Hf2N5Zr3 (C2/m, No. 12), neutral H in an interstitial position (H_i), 30-atom cell by DFT-r2SCAN → displacement d_max of the most displaced host atom 0.151 Å
As2Ga2InSb (P3m1, No. 156), neutral Ga interstitial (Ga_i), 24-atom cell by DFT (LDA) → displacement d_max of the most displaced host atom 0.140 Å